Computed values

DFT-PBEsol gives an Au atom occupying a Ni lattice site (Au_Ni) (site 2 of 4) in intermetallic IrNi2CuAl4 in Pmm2 (12.5% Au) a mean density of states in a window of roughly ±0.4 eV centred on EF of 0.318 states/eV per atom.

DFT-PBEsol predicts that a Sn atom occupying a Nb lattice site (Sn_Nb) in NbMoN (niobium molybdenum nitride) in P3m1 (1 in 9) has a mean density of states in a window of roughly ±0.4 eV centred on EF of 0.599 states/eV per atom.

DFT-PBEsol predicts that V10MnCuSi4 (vanadium manganese copper silicide) in I-42m (remark: doubtful: the average over energy may be far from the value at the Fermi level itself, and can even change the other way) has a mean density of states in a window of roughly ±0.4 eV centred on EF of 0.743 states/eV per atom.

DFT-r2SCAN predicts that a neutral Pd-on-Al antisite defect (Pd_Al) in intermetallic Ta2PdAl3 in P6_3/mmc (36-atom cell) has a mean density of states in a window of roughly ±0.4 eV centred on EF of 0.470 states/eV per atom.

DFT-PBEsol gives Ag2Cr2TiSe6 (silver chromium titanium selenide) in P-31m a mean density of states in a window of roughly ±0.4 eV centred on EF of 0.275 states/eV per atom, an arithmetic mean of the Voigt and Reuss shear moduli of 19.15 GPa, a Young's modulus E in the Hill approximation of 52.69 GPa, a C11 of 108.6 GPa, a C12 of 50.05 GPa and a C13 of 57.52 GPa.

DFT-HSE06 gives Fe substituting for Co (next to 4 Ge and 4 Si) in Co2Ni2Ge3Si5 in Cm (25% Fe) a mean density of states in a window of roughly ±0.4 eV centred on EF of 0.209 states/eV per atom.

DFT-HSE06 gives an Al atom occupying an In lattice site (Al_In) (4-fold site) in ScIn2S4 (scandium indium sulfide) in Imma (1 in 8) a mean density of states in a window of roughly ±0.4 eV centred on EF of 0.234 states/eV per atom.

DFT-r2SCAN predicts that NaSi5Ge in Cmc2_1 has a mean density of states in a window of roughly ±0.4 eV centred on EF of 0.236 states/eV per atom, a highest phonon frequency at q = 0 for the cell used in the calculation of 455.1 cm^-1 and an alloy formation enthalpy from the Cmcm parent compounds NaSi6 and NaGe6 of 7.617 meV/atom.

HISS gives a Zn atom occupying a Ga lattice site (Zn_Ga) in ordered In0.75Ga0.25Bi in P-43m (1 in 4) a mean density of states in a window of roughly ±0.4 eV centred on EF of 0.337 states/eV per atom.

r2SCAN+rVV10+SOC gives a neutral Sb vacancy defect (Vac_Sb) in Ta2NbSb (tantalum niobium antimonide) in P4_2/mmc (32-atom cell) a mean density of states in a window of roughly ±0.4 eV centred on EF of 0.770 states/eV per atom.

BLYP predicts that Ba4Ag2O (barium silver oxide) in P2_1/m has a mean density of states in a window of roughly ±0.4 eV centred on EF of 0.659 states/eV per atom.

DFT-PBEsol predicts that a neutral Hf vacancy defect (Vac_Hf) in Hf2ZrTiSi8 (hafnium zirconium titanium silicide) in C222 (24-atom cell) has a mean density of states in a window of roughly ±0.4 eV centred on EF of 0.434 states/eV per atom.

DFT-PBEsol gives a neutral Ir-on-Zr antisite defect (Ir_Zr) in Zr2IrPt3Si4 (zirconium iridium platinum silicide) in P-4m2 (40-atom cell) a mean density of states in a window of roughly ±0.4 eV centred on EF of 0.325 states/eV per atom.

rMS-RPBEl predicts that a neutral In-on-Ti antisite in TiPd6In in P4/mmm (32-atom cell) has a mean density of states in a window of roughly ±0.4 eV centred on EF of 0.591 states/eV per atom.

DFT-HSE06 gives intermetallic FeZn2Al6 in P-62m a mean density of states in a window of roughly ±0.4 eV centred on EF of 0.299 states/eV per atom.

DFT (LDA) gives a neutral Ti vacancy defect (Vac_Ti) (site 1 of 2) in Ti4CuGaN2 (titanium copper gallium nitride) in P-6m2 (32-atom cell) a mean density of states in a window of roughly ±0.4 eV centred on EF of 0.626 states/eV per atom.